DFT results

[r²SCAN+rVV10] monoclinic AlGaTe2 (Cm): E_f = -0.44 eV atom⁻¹
[PBEsol] tetragonal CaPd12Sn3 (P4/mmm): E_f = -0.52 eV atom⁻¹
[PBEsol] FrAgSnCl4F2 (C2): E_f = -1.54 eV atom⁻¹
[r2SCAN] monoclinic LaY5As3P3 (Cm): E_f = -1.84 eV atom⁻¹
[PET-OMAD-S (machine-learned potential)] monoclinic Sn6TeS8 (Cm) (remark: doubtful: it includes the strain energy of another functional's geometry): E_f = -0.40 eV atom⁻¹
[PBEsol] Rb2MgCl2Br2 (I4/mmm): E_f = -1.91 eV atom⁻¹
[PBEsol] tetragonal Ba4Mg3Ag (P4/mmm): E_f = -0.09 eV atom⁻¹
[PET-OMAD-S (machine-learned potential)] hexagonal Ta2CN (P-6m2): E_f = -0.84 eV atom⁻¹
[LDA] ZrAg2 (I4/mmm) (remark: doubtful: it includes the strain energy of another functional's geometry): E_f = -0.09 eV atom⁻¹
[LDA] hexagonal Ti2CSb (P6_3/mmc) (remark: doubtful: it includes the strain energy of another functional's geometry): E_f = -0.77 eV atom⁻¹
[LDA] tetragonal V2WRh (P4/mmm) (remark: doubtful: it includes the strain energy of another functional's geometry): E_f = -0.19 eV atom⁻¹
[PBEsol] monoclinic Y2PtSi (P2_1/m): E_f = -1.05 eV atom⁻¹